DFT results

Crystal; Symmetry; Functional; Volume per atom [A^3/atom]
Fe4Pt5Au; No. 123; r²SCAN; 14.4
Fe4NiPt; Pmmm; r²SCAN; 12.5
YMgNpO6; P-31c; r²SCAN; 13.2
Rb4NaF6; No. 167; r²SCAN; 19.5